First-principles data

rev-vdW-DF2 predicts that an ordered monolayer of the phosphonic acid C18H39O3P (R-PO(OH)2 → RPO3* + H2, R = octadecyl) on pristine (111) facet of Rh (3.22 molecules per square nanometre, with 1 in the computational cell) has a number of gauche torsions along the tails, N_g of 0 per cell, a mean molecule–substrate bond count of 3 per molecule and an average adsorbate–substrate bond length d(O–Rh) of 2.04 Å.